DFT results

Q: What does TASK on r²SCAN geometries give for heavily carbon-doped GaP (F-43m, 1.5×10²¹ dopant atoms/cm³ on 6.25% of the gallium sites) (periodic neutral impurities, r2SCAN lattice of the undoped host, spin-orbit coupling neglected) (remark: not checked against measurements)?
A: The share of the conduction band edge on C is 7.0 % and the spin splitting of the conduction band edge (minority minus majority) is 0.089 eV.